Within hybrid DFT (HSE06), RbKLiP (#11) is found to have a mean Li-site bond distance (CN = 2) of 2.394 angstrom.